Computed values

| formula | system | method | remark | C-N bond distance [Å] | shortest C–C bond [Å] | d_max(C–C) [Å] | z coordinate relative to the highest non-hydrogen atom of the slab without adsorbate [Å] |
|---|---|---|---|---|---|---|---|
| bare (0001)-oriented ruthenium surface | C atom (in C10H24N3W; bonded to N and 3 C; one of 2 alike) of reacted W(NtBu)2(NMe2)2 (split into C10H24N3W (on Ru) and C2H6N (on Ru)), adsorbate coverage of 0.63 per nm² | r²SCAN+rVV10 | other products may be lower | 1.47 | 1.52 | 1.53 | 3.2 |